Simulation summary

We ran PBEsol on Si2GeO6 [C2] (remark: doubtful) and found that its average Ge-site bond length (4 nearest neighbors) is 1.741 Å.